Computed values

* defect chalcopyrite ZnGa2S4 (space group I-4): r²SCAN, of the electrons alone, at long wavelengths refractive index (RI) 2.345, birefringence Δn 0.022
* neodymium aluminate (space group R-3c): HSE06 (remark: 4f levels left out) theoretical bandgap 5.74 eV
* Zr25Te48 (space group P3): r²SCAN bulk elastic modulus 28 GPa
* Na7O2(PO4) (space group P213): PBEsol modulus of rigidity (G) 23 GPa, Young's modulus of elasticity 60 GPa
* Sc2MnRh (space group Fm-3m), (310) surface: r²SCAN workfunction 3.29 eV
* Sc2Fe3Co (space group P4332): r²SCAN bulk elastic modulus 127 GPa
* OsTaO6 (space group Fm-3m), (100) surface: r²SCAN (remark: on (100), nearest to O) ΔE‡_diss from H2(g) (r²SCAN) 0.66 eV, ΔE‡_diss(H2*, r²SCAN) 0.80 eV, r2SCAN saddle-point energy for H2 dissociation 0.66 eV
* Ba2BiI (space group R-3m): HSE06 volume per atom 47.6 A^3/atom
* K3Na9BiNb3O16 (space group R3m): r²SCAN heat of formation -2.14 eV/atom
* V4ZnSi7 (space group C2/c), (110) surface: r²SCAN workfunction 4.59 eV
* pentaniobium trisilicide (space group I4/mcm), (102) facet: r²SCAN workfunction 4.14 eV
* CsPtGa4Sn2 (space group P4/mmm): r²SCAN+rVV10 volume per atom 23.4 A^3/atom